Simulation summary

[PET-MAD-S 1.6 (machine-learned potential)] LaTlTe₂ in R3m, no. 160: C44 = 9.75 GPa, ν (Hill average) = 0.305, vL (polycrystal) = 2.545 km s⁻¹, aggregate shear-wave velocity VS = 1.347 km s⁻¹, θD from the mean sound velocity = 132.1 K